Computed values

Calculations on Nᵢ in beta-gallium(III) oxide (No. 12) (M_tot = 0 μ_B at q = +3, M_tot = 1 μ_B at q = +2, metastable state at q = +3) with HISS (remark: the same atoms are lower as another defect; such values missed their lab check) yield a luminescence band width at 0 K for capture of an electron by the defect with charge +3 of 0.66 eV.
Calculations on Cᵢ in monoclinic hafnia (overall spin moment 0 μB when the defect charge is +2, 1 μB when it is +1) with r²SCAN (remark: the host also self-traps holes; such values missed their lab check) yield a spectral width of the emission at T = 0 K (h⁺ capture, initial q = +1) of 0.64 eV.
With r²SCAN, we obtain for Nᵢ in silicon (M_tot = 1 μ_B at q = 0, M_tot = 0 μ_B at q = -1, metastable state at q = -1) (remark: one charge would lose its carrier to a band; such values missed their lab check) a spectral width of the emission at T = 0 K (h⁺ capture, initial q = -1) of 0.13 eV.
Calculations on Cᵢ in alpha-aluminum oxide (No. 167) (overall spin moment 0 μB when the defect charge is 0, 1 μB when it is -1) with HISS (remark: a lower electronic state was found; such values missed their lab check) yield a luminescence band width at 0 K for capture of an electron by the defect with charge 0 of 0.76 eV and a spectral width of the emission at T = 0 K (h⁺ capture, initial q = -1) of 0.80 eV.